DFT results

Calculations on Cu3ZrZn2 (P-3m1) with GGA-PBEsol (remark: doubtful: the cell and its end members may not have kept one structure) yield an energy of mixing ΔE_mix (reference states: CuZr and CuZn, both in space group Pm-3m) of -25.94 meV atom⁻¹.